First-principles data

At the RPBE on rescaled PBEsol geometries level, brittle cleavage along a (0001) sheet of Se solutes occupying Co lattice sites in Co [P63/mmc, hexagonal] (4.78 Se atoms/nm² (1 per 4 primitive surface cells), charge-neutral supercell, cleaved between atomic layers 1.98 Å apart) (remark: the same calculation in PBEsol missed its lab check) shows a change in relaxed cleavage energy per selenium atom (energy of segregation from the crystal to the cleaved surface, negative means embrittlement) of -2.08 eV and a relative shift of the relaxed separation work from the pure-crystal value of -40.1 %.